First-principles data

[RPBE on rescaled r2SCAN geometries] hexagonal tantalum nitride (TaN) [P-6m2], bromine trapped by the tantalum vacancy, bromine with 6 N and 7 Ta in its coordination shell (remark: not checked against measurements; the small cell strains the interstitial, raising its energy): Eb of interstitial Br to the vacancy (no ZPE, Eb > 0 for attraction) = 6.92 eV, Eb(Br–vacancy) for interstitial Br (positive = bound, incl. r²SCAN ZPE) = 6.95 eV